When t-phase HfO2 (space group P42/nmc) with 6.25 cation% Ce (in-plane lattice fixed to the polar phase's (001) plane at -2% biaxial strain, most stable orientation of this phase, one Hf30Ce2O64 special quasirandom structure) is calculated with r2SCAN+rVV10 (remark: not checked against measurements), the shortest lattice parameter of the pseudocubic cell is 4.945 angstrom, the second-longest pseudocubic lattice parameter is 5.147 angstrom and the longest edge of the pseudocubic cell is 5.212 angstrom.

We ran r2SCAN with semicore states on a Zn atom (bonded to 4 O at 1.83 to 2.08 Å) in amorphous In-Ga-Zn oxide (In:Ga:Zn = 1:1:2) (defect-free, quenched sample 4) (remark: such values missed their lab check; a learned potential made the glass) and found that its ⁶⁷Zn C_Q is -30.2 MHz.

When Cu(Si) Σ11 (113)/[1-10] symmetric tilt grain boundary, fcc Cu host with Si at the boundary (substitutional at the most compressed Cu site, one solute per 0.85 nm²) is calculated with DFT (r2SCAN) (remark: this method missed its lab check), the segregation energy from substitutional solution in bulk copper (negative when the solute is bound) is 0.00 eV.

We ran harmonic transition-state theory on RPBE//rev-vdW-DF2 on the reaction Ir(CH2CHCHCH2)(Cp)* → Ir(Cp)* + CH2CHCHCH2* on Ir(111) (remark: only an estimate, as no saddle converged; the reactant is unbound in this method, so this means little) and found that its log10 of the forward rate coefficient in s⁻¹ at 200 °C is 2.0, its log10 of the forward rate coefficient in s⁻¹ at 300 °C is 3.8 and its log10 of the forward rate coefficient in s⁻¹ at 400 °C is 5.1.

We ran PBEsol ΔSCF on r2SCAN+rVV10 geometries on a Ru atom (in C8H10O2Ru; bonded to 6 C, and to 3 Al of the surface) of the adsorbed product of the step Ru(dmbd)(CO)3 → Ru(dmbd)(CO)2* + CO* (dmbd = 2,3-dimethylbutadiene) on bare Al(111) surface (surface coverage 0.91 nm⁻²) (remark: its lab check passed, but had no case like this; its calibration, in a metal, may not carry over; the product may have lower forms; less sure for a transition metal in a compound) and found that its Fermi-referenced Ru 3d5/2 XPS binding energy calibrated to a single measured peak is 280.94 eV.

We ran ωB97M-V without VV10//ωB97X-D3(BJ) on gaseous MoO2(OMe)2 (name: dimethoxodioxomolybdenum) (remark: not checked against measurements) and found that its mean static electronic polarizability volume α′ is 11.9 Å³.

When N at an interstitial site (N_i) in orthorhombic hafnium monosilicide (Pnma, orthorhombic) is calculated with DFT-PBEsol (remark: not checked against measurements), the defect formation energy relative to the lowest-energy N site at the Hf-rich limit where a native defect becomes spontaneous is 2.31 eV, the defect formation energy relative to the lowest-energy N site at the Si-rich limit where a native defect becomes spontaneous is 0.00 eV and the defect formation energy relative to the lowest-energy N site, with chemical potentials halfway between their extremes is 0.42 eV.

When a Sn monovacancy (V_Sn) in cassiterite (tin dioxide) (defect charge of -4) is calculated with DFT (r2SCAN), the average net Bader charge of 2 oxygen atoms at a distance of 2.1 Å from the defect centre is -1.17 e, the average net Bader charge of 4 oxygen atoms at a distance of 2.2 Å from the defect centre is -1.25 e, the average net Bader charge of 2 tin atoms at a distance of 3.1 Å from the defect centre is 2.57 e and the average net Bader charge of 8 tin atoms at a distance of 3.7 Å from the defect centre is 2.54 e.

When gaseous SiH3(CF3) (name: (trifluoromethyl)silane) is calculated with r2SCAN-D4//ωB97X-D3(BJ) (remark: not checked against measurements), the IE_v is 11.80 eV.

We ran HSE06 on r2SCAN geometries on an In atom (neighbours O at 2.11, 2.13, 2.16 and 2.18 Å; nearest metal Zn at 3.03 Å; 5.76 Å from the defect) at an O vacancy (charge +1; the missing O was bonded to 2 In, 1 Ga and 1 Zn; nearest metals In at 2.4 Å, In at 2.4 Å, Zn at 2.5 Å, Ga at 2.7 Å and Ga at 3.2 Å) in amorphous In-Ga-Zn-O (In:Ga:Zn = 2:1:3) (remark: a learned potential made the glass; it may ionize in a larger cell; this form is never the stable one in HSE06) and found that its spin-up minus spin-down s-electron count in the atomic PAW sphere is 0.066 electrons, its p spin population ρp inside the atom's PAW sphere is 0.044 electrons and its local d spin magnetization in the PAW sphere is 0.012 electrons.

We ran ωB97M-V/SMD//B3LYP-D4 on ethylenediamine-assisted hydrolysis of the Si–N bond in the silicon nitride cluster model Si(OH)3-NH2 in aqueous solution (with 3 extra explicit water molecules and 1 M etchant, via an associative route) (remark: this method missed its lab check) and found that its electronic complexation energy (reactant complex minus separated reactants) is -56.7 kJ/mol, its electronic energy of the first transition state (Si–O bond formation with hydrogen transfer) with respect to the isolated reactants is -21.3 kJ/mol, its electronic energy of the first intermediate (adduct) relative to the separated reactants is -62.7 kJ/mol, its ΔE(TS2, H transfer) relative to separated reactants is -60.6 kJ/mol, its ΔE_elec of INT2 (adduct) vs. separated reactants is -84.7 kJ/mol and its electronic energy of the third transition state (Si–N bond breaking) with respect to the separated reactants is -62.9 kJ/mol.

We ran RPBE//rev-vdW-DF2 on the process Ti(NH3)Cl4(a) → Ti(HCl)(NH2)Cl3(a) at the N/Ti-terminated TiN(100) surface (remark: this method puts whole depositions too far uphill) and found that its energy change of the surface reaction, each species adsorbed on its own is 1.32 eV.

When RuF3* on Al-terminated RuAl(100) is calculated with optB88-vdW//rev-vdW-DF2 (remark: the same calculation in rev-vdW-DF2 missed its lab check on binding energies; some starts fell apart, so it may be short-lived), the Gibbs adsorption energy within the harmonic approximation at 200 °C and 10 Pa is -5.15 eV, the Gibbs adsorption energy within the harmonic approximation at 300 °C and 10 Pa is -4.84 eV and the Gibbs adsorption energy within the harmonic approximation at 400 °C and 10 Pa is -4.54 eV.

We ran RPBE on rescaled r2SCAN geometries on a free-standing 0.95 nm diameter [110] nanowire of WSi2 (I4/mmm) (24 atoms per repeat, as W8Si16) (remark: this method missed its lab check on elements' work functions; partly reconstructed from the ideal cut) and found that its work function Φ is 4.24 eV.

We ran ωB97X-D3(BJ) on gaseous SnCl2(OtBu)⁻ (singlet, anion of: (tert-butoxo)dichlorotin) and found that its center–ligand internuclear distance R(Sn–Cl) is 2.488 angstrom, its Sn–O distance is 2.015 angstrom, its θ(Cl–Sn–Cl) is 95 degrees and its Cl-Sn-O bond angle is 99 degrees.

We ran DFT (r2SCAN) on Al on Hf's site in a stack of orthorhombic Hf0.5Zr0.5O2 between TiN(111) electrodes with 5.6 more O per nm² (7.8 Å from the electrode's outer plane at interface 1, in the orthorhombic Hf0.5Zr0.5O2, at a site bonded to 7 O, 6.3×10¹³ per cm²) (remark: one site in one model; the oxide holds a little charge at the Fermi level) and found that its defect charge state with EF aligned to the electrode Fermi level is -1 e.

We ran ωB97M-V//PBE0-D3(BJ) on the gas-phase reaction PMe2(OtBu) → PMe2 + OtBu (remark: not checked against measurements) and found that its ΔH_diss(298 K) of the bond is 360.9 kJ/mol, its Gibbs free energy of reaction at 298 K and 1 bar is 304 kJ/mol, its Gibbs free energy of reaction at 500 K and 1 bar is 265 kJ/mol and its Gibbs free energy of reaction at 700 K and 1 bar is 225 kJ/mol.

When Cu substituting for Al (Cu_Al) in α-alumina (R-3c, rhombohedral) (charge -1, spin 1/2, about C1 symmetry, nucleus: O with 3 Al at 1.80 to 1.91 Å and 1 Cu at 2.16 Å, 2.16 Å from the atom with the most spin) is calculated with hybrid DFT (HSE06), the smallest-magnitude principal value of the ¹⁷O hyperfine tensor is -4.29 MHz, the principal component of A(¹⁷O) with the second-largest magnitude is -4.33 MHz, the oxygen-17 hyperfine interaction tensor eigenvalue farthest from zero is -16.8 MHz and the core spin-polarisation contribution to A_iso(¹⁷O) is 2.71 MHz.

When a surface Si atom (bonded to 4 Ni and Si, and to B of the adsorbate; 0.1 Å above the adsorbate-free surface's top heavy atom) beside reacted BCl3 (split into BCl2 (on Ni and Si) and Cl (on Si)) on pristine NiSi(010) in the Pnma setting with b as the smallest lattice parameter (surface coverage 0.89 nm⁻²) is calculated with r2SCAN on r2SCAN+rVV10 geometries (remark: the thin slab distorts; the surface is metastable, as it has a lower form; other products may be lower), the net Bader charge of the silicon atom in the ground state is 0.54 e and the Q_Bader of Si (final state, incl. core-hole charge) is -0.44 e.

We ran r2SCAN+rVV10 on the P21/c monoclinic phase of Hf0.5Zr0.5O2 with Be dopants at 3.12% of cation sites and charge-neutralizing O vacancies at 1.56% of sites (in-plane lattice fixed to the polar phase's (111) plane at 0% biaxial strain, most stable orientation of this phase, one Zr16Hf15BeO63 special quasirandom structure) (remark: not checked against measurements; the monoclinic phase is strongly distorted) and found that its shortest lattice parameter of the pseudocubic cell is 5.086 angstrom, its second-longest pseudocubic lattice parameter is 5.162 angstrom and its longest edge of the pseudocubic cell is 5.369 angstrom.

When the band of the Si-O stretch of O bonded to two Hf and Si (mixed with the skeletal bend at Si bonded to three C and O; one mode per cell) at the reacting site after the step O-H* + SiMe3(NMe2) → O-SiMe3* + HNMe2 on hydroxylated monoclinic HfO2(-111), with 2.3 terminal OH and 2.3 bridging OH per nm² (1.3 nm² cell) is calculated with rev-vdW-DF2 (remark: such values missed their lab check in r2SCAN+rVV10; the product may have lower forms), the harmonic vibrational frequency is 870 cm⁻¹.

We ran DFT (r2SCAN) on one N atom replacing one O atom in amorphous In-Ga-Zn oxide (In:Ga:Zn atomic ratio 2:1:2) (charge -1, as a nitride ion, with N bonded to Ga at 1.82 Å, Ga at 1.95 Å, Zn at 2.05 Å, In at 2.19 Å) (remark: a learned potential made the glass) and found that its highest harmonic vibrational frequency of the defect atoms (host fixed) is 776 cm⁻¹ and its AIM charge q(N) of that atom is -1.58 e.

When the initial uptake of Si2Cl6 after the inhibitor (dimethylamino)trimethylsilane (100 Pa; a full layer wherever it stays) on Si(100)-(2×1), with one H on each dimer atom versus amorphous SiO2 with 4.1 OH per nm² (precursor at 10 Pa) is calculated with transition-state theory on ωB97M-V//r2SCAN+rVV10 (no better than guessing on published processes) (remark: r2SCAN+rVV10 missed its lab check on sticking probabilities; first steps on ideal surfaces, not a film's selectivity; one patch of a glass that a learned potential made; the limits are for a further step that takes 1 s or no time; the slab has a lower form; this approach missed its lab check on selectivity), the lower bound on log10 of the uptake rate on hydrogen-terminated silicon relative to SiO2 at 250 °C is 0.6 and the log₁₀ of the H-terminated Si to SiO2 uptake-rate ratio at 250 °C (upper limit) is 3.9.

When one W atom on free-standing monolayer h-BN with a single B vacancy whose 3 rim atoms are replaced by O is calculated with RPBE on r2SCAN+rVV10 geometries (remark: not checked against measurements; the top is a crossing of two electronic states; a trap on the path costs more to leave; assumes that the spin changes freely), the penetration barrier through the sheet from the landing site is 2.17 eV.